Computed values

rutile TiO2 with 1 Zn for Ti and 2 F for O in 16 formula units (lowest arrangement found, stress-free, space group C2/m, the ideal rutile cell's axes a ≤ b) was studied in PBEsol on r2SCAN+rVV10 geometries (remark: this method missed its lab check), where its a-axis high-frequency permittivity ε∞ equals 6.77, its b-axis optical permittivity equals 6.77 and its optical permittivity ε∞ along c equals 8.14.